DFT results

Compound	Space group	System	Functional	Remark	Result
tetragonal Sr2HfS4	I4/mmm	-	DFT (r2SCAN)	doubtful	me* 0.27 m_0
hcp Au	P6_3/mmc	-	DFT (LDA)	doubtful: it includes the strain energy of another functional's geometry	energy relative to fcc 3.57 meV atom⁻¹
monoclinic Cu4Zr2Se3S3	Cm	-4.5% (001) biaxial strain	DFT (r2SCAN)	-	mean atomic volume 19.1 Å³ per atom
triclinic MgInAlSeS3	P1	-	DFT-PBEsol	-	mean atomic volume 24.3 Å³ per atom
trigonal Mg2SeTe	P3m1	at 3 GPa	DFT (r2SCAN)	-	unit-cell parameter a 4.302 Å; c-axis lattice parameter 6.986 Å; ρ_calc 3.784 g/cc; mean NN distance 2.579 Å; minimum first-shell coordination distance d_min of Se 2.525 Å; distance from Se to its farthest first-shell neighbor 2.573 Å
tetragonal V2Pd	P4/nmm	at 6 GPa	hybrid DFT (HSE06)	-	mean atomic volume 13.3 Å³ per atom
tetragonal HfAu2	I4/mmm	-	optB88-vdW	-	heat of formation -0.64 eV atom⁻¹
Al2P2SeS5	Cm	-	r2SCAN+D3(BJ)	-	highest zone-center phonon frequency of the computed cell 518.3 1/cm; ΔH_mix relative to AlPSe3 (C2/m) and AlPS3 (C2/m) 16.62 meV atom⁻¹